Calculated properties

TaVMo₂Mn₂Ge₂ (space group P-4m2), 1 + 1 superlattice by TM (remark: doubtful) -> density of electronic states g(E) within roughly 0.4 eV on either side of the Fermi level 0.639 states/eV per atom, spin polarization near E_F -59.69 %, maximum local spin moment 1.786 μ_B